How well do first-principles methods describe Mg2VO4 (Fd-3m)?

Density
- expt.: 3.66 g/cm³ (spinel, X-ray density)
- calculated, r²SCAN: 3.76 g/cm³
- calculated, DFT-LDA: 3.882 g/cm³

Lattice constant a
- expt.: 8.39 Å (inverse spinel)
- expt.: 8.36 Å (spinel)
- calculated, r²SCAN: 8.327 Å
- calculated, GGA-PBEsol: 8.327 Å
- calculated, DFT-LDA: 8.241 Å